{"compound": "Y2RuGa8", "space_group": "P4/mmm", "method": "DFT (r2SCAN)", "Ga 4p electron count per atom (filled states)": 1.9, "EF-referenced center of mass of the occupied Ga 4p partial DOS [eV]": -3.35}
{"compound": "PdAgZn2", "space_group": "#10", "method": "DFT (r2SCAN)", "Pd 4d electron count per atom (filled states)": 9.6, "EF-referenced center of mass of the occupied Pd 4d partial DOS [eV]": -3.25, "Ag 4d electron count per atom (filled states)": 9.9, "EF-referenced center of mass of the occupied Ag 4d partial DOS [eV]": -5.46, "Zn 3d electron count per atom (filled states)": 10, "EF-referenced center of mass of the occupied Zn 3d partial DOS [eV]": -7.65}
{"compound": "La2PuN4", "space_group": "#55", "method": "DFT (r2SCAN)", "Pu 5f electron count per atom (filled states)": 5.0, "occupied Pu 5f band centre relative to the VBM [eV]": -1.46, "N 2p electron count per atom (filled states)": 3.7, "occupied N 2p band centre relative to the VBM [eV]": -2.26}
{"compound": "V5Rh6Ge", "space_group": "#71", "method": "DFT (r2SCAN)", "V 3d electron count per atom (filled states)": 3.8, "EF-referenced center of mass of the occupied V 3d partial DOS [eV]": -2.20, "Rh 4d electron count per atom (filled states)": 8.3, "EF-referenced center of mass of the occupied Rh 4d partial DOS [eV]": -3.40, "Ge 4s electron count per atom (filled states)": 1.4, "EF-referenced center of mass of the occupied Ge 4s partial DOS [eV]": -9.99}